DFT results

MnRhPtIn (F-43m)
functional: HSE06
wavenumber of the lowest-lying optical phonon at the Brillouin zone centre (negative if imaginary): 133.1 cm-1

cobalt disilicide (I4/mcm)
functional: HSE06
DOS within ~0.2 eV of EF: 0.239 states/eV per atom